Calculated properties

Calculations on CuRhSc2 (Pmma, no. 51) with DFT-r2SCAN yield a real part of the dielectric function at 633 nm of -5.7 and an absorptive part ε2 of the complex permittivity for 633 nm light of 9.2.
With DFT-r2SCAN, we obtain for Hf3CuZn2 (P4/mmm) a real part of the dielectric function at 633 nm of 3.6 and an absorptive part ε2 of the complex permittivity for 633 nm light of 24.
With DFT-r2SCAN, we obtain for NdAuSn (P63mc) a real part of the dielectric function at 633 nm of 11 and an absorptive part ε2 of the complex permittivity for 633 nm light of 38.
Calculations on In6YCa (P4/mmm, no. 123) with DFT-r2SCAN yield a real part of the dielectric function at 633 nm of -25 and an absorptive part ε2 of the complex permittivity for 633 nm light of 23.
With DFT-r2SCAN, we obtain for MgCu4Sn (F-43m) a real part of the dielectric function at 633 nm of -26 and an absorptive part ε2 of the complex permittivity for 633 nm light of 36.
Calculations on La2Cu2Ge3 (Cmcm) with DFT-r2SCAN yield a real part of the dielectric function at 633 nm of 7.9 and an absorptive part ε2 of the complex permittivity for 633 nm light of 25.
With DFT-r2SCAN, we obtain for YScMg (I4mm) a real part of the dielectric function at 633 nm of -0.67 and an absorptive part ε2 of the complex permittivity for 633 nm light of 22.
With DFT-r2SCAN, we obtain for GaZn2La3 (P4/mmm, no. 123) a real part of the dielectric function at 633 nm of -4.2 and an absorptive part ε2 of the complex permittivity for 633 nm light of 22.
With DFT-r2SCAN, we obtain for SnAl4Au3Ba2 (P-4m2, no. 115) a real part of the dielectric function at 633 nm of -5.4 and an absorptive part ε2 of the complex permittivity for 633 nm light of 17.
Calculations on Cu2SrSeS (Cmcm, no. 63) with DFT-r2SCAN yield a real part of the dielectric function at 633 nm of 8.3 and an absorptive part ε2 of the complex permittivity for 633 nm light of 9.6.
Calculations on Au7In2Ga2 (C2/m) with DFT-r2SCAN yield a real part of the dielectric function at 633 nm of -17 and an absorptive part ε2 of the complex permittivity for 633 nm light of 20.
With r2SCAN+rVV10, we obtain for Mg2Bi (P4/nmm) a real part of the dielectric function at 633 nm of 6.4 and an absorptive part ε2 of the complex permittivity for 633 nm light of 18.
With DFT-r2SCAN, we obtain for PtIr3 (P4/mmm, no. 123) a real part of the dielectric function at 633 nm of -25 and an absorptive part ε2 of the complex permittivity for 633 nm light of 31.
Calculations on Sn2Hf6Si (P-62m, no. 189) with DFT-r2SCAN yield a real part of the dielectric function at 633 nm of 4.5 and an absorptive part ε2 of the complex permittivity for 633 nm light of 25.
Calculations on BaAgO2 (P4/mmm) with DFT-r2SCAN yield a real part of the dielectric function at 633 nm of 0.08 and an absorptive part ε2 of the complex permittivity for 633 nm light of 1.1.
Calculations on ZnPdHfMg (F-43m, no. 216) with DFT-r2SCAN yield a real part of the dielectric function at 633 nm of -3.1 and an absorptive part ε2 of the complex permittivity for 633 nm light of 9.6.
With DFT-r2SCAN, we obtain for NiCo3Si8 (Pm-3m, no. 221) a real part of the dielectric function at 633 nm of 3.8 and an absorptive part ε2 of the complex permittivity for 633 nm light of 4.9.
With DFT-r2SCAN, we obtain for Fe2BaC2 (I4/mmm, no. 139) a real part of the dielectric function at 633 nm of -3.1 and an absorptive part ε2 of the complex permittivity for 633 nm light of 14.
With DFT-r2SCAN, we obtain for Al12GaZn6 (R-3, no. 148) a real part of the dielectric function at 633 nm of -40 and an absorptive part ε2 of the complex permittivity for 633 nm light of 39.
Calculations on KRhP (P4/nmm) with r2SCAN+rVV10 yield a real part of the dielectric function at 633 nm of 2.8 and an absorptive part ε2 of the complex permittivity for 633 nm light of 4.4.
Calculations on Ca4Ni3C3N2 (C2/m, no. 12) with DFT-r2SCAN yield a real part of the dielectric function at 633 nm of 0.25 and an absorptive part ε2 of the complex permittivity for 633 nm light of 7.1.
With DFT-r2SCAN, we obtain for V3SiN (Cmcm, no. 63) a real part of the dielectric function at 633 nm of -7.1 and an absorptive part ε2 of the complex permittivity for 633 nm light of 27.
Calculations on Pd4Mg3Sc2 (P-3m1, no. 164) with DFT-r2SCAN yield a real part of the dielectric function at 633 nm of -4.5 and an absorptive part ε2 of the complex permittivity for 633 nm light of 8.0.
With DFT-r2SCAN, we obtain for D019 Ir3W a real part of the dielectric function at 633 nm of 16 and an absorptive part ε2 of the complex permittivity for 633 nm light of 30.